First-principles data

We ran PBEsol+DMFT at 600 K with a fixed double counting, paramagnetic, with an assumed rate for phonons on CoNiCu₂ in P-6m2, no. 187 (double counting: fixed, bands: pbesol, kelvin: 600) and found that its electrical resistivity ρ of the paramagnetic phase at 600 K from DMFT is 47 μΩ·cm.